DFT results

[EAM (force field)] Fe6Co5Ni (Cmmm), biaxial ε∥ = +1%, (100) plane: mean atomic volume = 11 Å³ per atom